- Fe3CrV4O16 (space group C2): r2SCAN+U magnetic moment 0.0 μ_B/atom
- ZnGaCr4Se8 (space group F-43m): r2SCAN meta-GGA magnetic moment 0.9 μ_B/atom
- Ni2VBO6 (space group Pnma): r2SCAN+U magnetic moment 0.0 μ_B/atom
- BiMgSc2O6 (space group R3): r2SCAN meta-GGA magnetic moment 0.0 μ_B/atom